trigonal ZrHf2Se6 (P-3m1) (wavelength: 1550) was studied in HSE06 with independent particles, where its absorption coefficient α at λ = 1550 nm from the HSE06 band structure equals 0 per μm and its ε∞ (HSE06-IPA) equals 8.89.